BaLaSbO$_{5}$ in P2$_{1}$, monoclinic was studied in r2SCAN, where its total magnetic moment per atom equals 0.00 μB/atom.

Within an optimally tuned hybrid (PBE-based), wurtzite-derived orthorhombic zinc tin nitride in Pna2$_{1}$, orthorhombic is found to have a tuned short-range Hartree–Fock exchange fraction of 19.3 % and a spread of the Wannier function used for tuning of 1.55 Å².

Within r2SCAN+U+rVV10, FeSeF7 in P-3m1 is found to have a ΔH$_{f}$ of -2.14 eV atom⁻¹.

Tb6Al3Sb in Pmc21 was studied in r2SCAN (remark: 4f moments left out), where its total magnetic moment per atom equals 0.00 μB/atom.

RbTiCdAs$_{2}$ in P$\bar{4}$m2, tetragonal was studied in r2SCAN, where its calculated density equals 4.08 g/cm3, its formation energy ΔE$_{cp}$ relative to the most competing phases equals 210 meV/atom and its energy of cohesion equals 2.99 eV atom⁻¹.

Within r2SCAN, VCrCo$_{2}$Si$_{2}$ in P2$_{1}$/m, monoclinic is found to have a total magnetic moment per atom of 0.00 μB/atom.

Within HSE06, SrCdHf2O6 in Pmc21 is found to have a calculated bandgap of 4.56 eV.

Within r2SCAN, Pb$_{7}$C$_{2}$ in P$\bar{1}$, triclinic is found to have a calculated bandgap of 0.00 eV.